Q: What does PET-MAD-S 1.6 (machine-learned potential) give for monoclinic AlGaO3 (+1.2% biaxial strain in the (010) plane)?
A: The strain energy Es is 3.804 meV atom⁻¹ and the average in-plane stress (tensile positive) is 5.086 GPa.

Q: What does PET-OMAD-S (machine-learned potential) give for monoclinic ordered Sn1.5Ge0.5SiN4 in No. 6 (-0.75% biaxial strain in the (001) plane)?
A: The strain energy Es is 1.103 meV atom⁻¹ and the average in-plane stress (tensile positive) is -1.776 GPa.

Task: estimate the WC result for tetragonal SiGe2N4 in No. 122 (-1% biaxial strain in the (001) plane).
Answer: strain energy Es 1.646 meV atom⁻¹ and average in-plane stress (tensile positive) -2.434 GPa

Q: What does GGA-PBEsol give for half-Heusler SnPtTi (+3% biaxial strain in the (001) plane, other dimensions held)?
A: The strain energy Es is 33.13 meV atom⁻¹ and the average in-plane stress (tensile positive) is 8.664 GPa.

Task: estimate the MACE-MPA-0+D3(BJ) (machine-learned potential) result for trigonal SnHfSSe3 in No. 156 (-2% biaxial strain in the (0001) plane).
Answer: strain energy Es 8.485 meV atom⁻¹ and average in-plane stress (tensile positive) -2.912 GPa

Q: What does GGA-PBEsol give for orthorhombic ordered NbAs0.5P0.5 in No. 44 (-1% biaxial strain in the (100) plane)?
A: The strain energy Es is 3.422 meV atom⁻¹ and the average in-plane stress (tensile positive) is -3.170 GPa.

Q: What does MEAM (force field) give for hcp Al in No. 194 (-2.4% biaxial strain in the (0001) plane, other dimensions held)?
A: The strain energy Es is 12.32 meV atom⁻¹ and the average in-plane stress (tensile positive) is -5.279 GPa.

Task: estimate the GGA-PBEsol result for orthorhombic RuSr2O2S2 in No. 44 (+2% biaxial strain in the (001) plane).
Answer: strain energy Es 8.896 meV atom⁻¹ and average in-plane stress (tensile positive) 3.876 GPa

Q: What does MACE-MPA-0 (machine-learned potential) give for orthorhombic TaTiC2 in No. 59 (+1.6% uniaxial strain along [100])?
A: The strain energy Es is 4.164 meV atom⁻¹ and the uniaxial normal stress (compression negative) is 7.777 GPa.

Task: estimate the PET-OMat-S+D3(BJ) (machine-learned potential) result for PbZrO3 in Pnma (+2% uniaxial strain along [010]).
Answer: strain energy Es 2.779 meV atom⁻¹ and uniaxial normal stress (compression negative) 3.131 GPa

Q: What does PET-OMAD-S (machine-learned potential) give for Sc2SeTe2 in P-6m2 (+1% biaxial strain in the (0001) plane)?
A: The strain energy Es is 2.658 meV atom⁻¹ and the average in-plane stress (tensile positive) is 1.416 GPa.

Q: What does PET-OMat-S (machine-learned potential) give for monoclinic NiCo2RuSi8 in No. 12 (+2% biaxial strain in the (100) plane)?
A: The strain energy Es is 7.088 meV atom⁻¹ and the average in-plane stress (tensile positive) is 4.462 GPa.